Calculated properties

HSE06 run on near-interface O vacancy in HfSiO4/Si(001), 0.9 Å into the amorphous HfSiO4 from interface 1, the upper (001) face of Si against HfSiO4, total charge 0, reaction: Si-Si + H2 → Si-H + H-Si (remark: one path at one site in one model; not checked against measurements) finished: barrier for the forward reaction = 1.42 eV, backward barrier = 2.09 eV, EFS − EIS = -0.67 eV
HSE06 on r²SCAN geometries run on amorphous GaZnO_x (Ga/Zn = 2/1), Ga atom (bonded to 5 O at 1.86 to 2.15 Å), defect-free quenched configuration #5 (remark: such values missed their lab check; a learned potential made the glass) finished: C_Q(⁷¹Ga) = -8.4 MHz